First-principles data

Q: What does HSEsol give for Rb2NaIrCl6 (P-3m1, no. 164)?
A: The calculated band gap Eg is 3.64 eV.

Q: What does r²SCAN+SOC give for the (100) surface of Sc3GeN (P4/mbm) (9.1 Å film)?
A: The calculated band gap Eg is 0.00 eV.

Q: What does revM06 give for Cs2KRbHg2Te2 (P4_222, no. 93)?
A: The calculated band gap Eg is 3.61 eV.

Task: estimate the hybrid DFT (HSE06) result for Sn2Ge8Se5STe4 (Amm2, no. 38).
Answer: calculated band gap Eg 0.62 eV

Q: What does hybrid DFT (HSE06) give for a (100) slab of Hf2Ti4In3 (C2/m, no. 12) (slab thickness = 6.9 Å)?
A: The calculated band gap Eg is 0.00 eV.

Q: What does HSE03 give for a (010) slab of TiTaMo2 (Cmcm, no. 63) (slab thickness = 8.9 Å)?
A: The calculated band gap Eg is 0.00 eV.

Task: estimate the HSEsol result for CoIn2 (Fddd, no. 70).
Answer: calculated band gap Eg 0.00 eV

Q: What does hybrid DFT (HSE06) give for a (010) slab of MgCd4SeTe4 (Cm, no. 8) (slab thickness = 6.8 Å)?
A: The calculated band gap Eg is 2.43 eV.

Q: What does hybrid DFT (HSE06) give for a (11-20) slab of MgYPd4Sn2 (R-3m, no. 166) (slab thickness = 9.2 Å)?
A: The calculated band gap Eg is 0.00 eV.

Q: What does hybrid DFT (HSE06) give for Ge11C (C2, no. 5)?
A: The calculated band gap Eg is 0.55 eV.

Q: What does rVV10 give for Ge2SnF8 (C2/m, no. 12)?
A: The calculated band gap Eg is 3.01 eV.

Task: estimate the vdW-DF result for the (110) surface of half-Heusler ZrNiGe (F-43m) (4.1 Å film).
Answer: calculated band gap Eg 0.25 eV